* TeMoO6 (space group P2_1/m, no. 11): PBEsol average volume per atom 13.7 Å3/atom
* magnesium cadmium copper oxide (MgCdCu2O4) (space group P4mm, no. 99): r²SCAN DOS within ~0.2 eV of EF 0.225 states/eV per atom
* palladium phosphide (Pd3P) (space group Pnma, no. 62), uniaxial strain ∥ [010]: -0.8%: r²SCAN maximum first-shell bond length around palladium 2.578 angstrom, average transverse strain 0.282 %
* CrMoO6 (space group P4mm): PBEsol volumetric mass density 3.769 g cm⁻³, mean nearest-neighbour distance 1.710 angstrom, length of lattice vector a 5.062 angstrom, unit-cell parameter c 4.194 angstrom, ⟨dNN⟩ (Cr site, 5-fold coordination) 1.739 angstrom